{"formula": "Ru2Al4Si", "sg": "Pnma", "case": "(001) surface", "xc": "DFT-r2SCAN", "γ_surf [J m⁻²]": 1.7}